DFT results

1. CsPo [Pbam, no. 55]: r2SCAN formation energy -0.95 eV per atom
2. MnCo2In [Fm-3m, no. 225]: RPA@PBEsol (remark: doubtful: it includes the strain energy of another functional's geometry) formation energy 0.02 eV per atom
3. AcCuTeO6 [P312, no. 149]: r2SCAN formation energy -1.88 eV per atom
4. Rb2SrCdP2 [P-4m2, no. 115]: r²SCAN+D4+SOC formation energy -0.66 eV per atom
5. Sn4P5 [C2/m, no. 12]: PBEsol (remark: doubtful) formation energy 0.11 eV per atom
6. Cs6H2ClF3 [Cm, no. 8]: HSE06 formation energy -1.74 eV per atom
7. MgHg3S3Te [P3m1, no. 156]: PBEsol formation energy -0.42 eV per atom
8. Cd3Sn4S3Se4 [R3m]: MACE-MPA-0 (machine-learned potential) formation energy -0.45 eV per atom
9. Li2YSbS4 [I-4m2]: r2SCAN formation energy -1.45 eV per atom
10. Hf2TaPtSi4 [Pmm2, no. 25]: PBEsol formation energy -0.47 eV per atom
11. Ag8Al2P [C2/m, no. 12]: PET-OMat-S (machine-learned potential) formation energy 0.02 eV per atom
12. Co6AgCu [C2/m, no. 12]: HSE06 (remark: doubtful: the cell isn't fully relaxed) formation energy 0.01 eV per atom